Calculated properties

a-Ta2O5 with an OH site density of 4.7 sites/nm², ethanol adsorbed, 1.27 nm² cell | r2SCAN+rVV10 (remark: one patch of a glass that a learned potential made; the slab has a lower form) | shortest distance from the molecule's O to the surface's Ta 2.30 Å | shortest distance from the molecule's H to the surface's O 2.20 Å | net Bader charge of the adsorbed molecule 0.06 e
hexagonal LaAg3Al2 (space group No. 191), r2SCAN structure | LAK | ballistic conductance per area (across the (0001) plane) 0.541 ×10¹⁵ S/m² | ballistic conductance per area (across the (10-10) plane) 0.448 ×10¹⁵ S/m² | ballistic conductance per area (across the (11-20) plane) 0.459 ×10¹⁵ S/m² | ballistic conductance per area (across the (10-11) plane) 0.556 ×10¹⁵ S/m²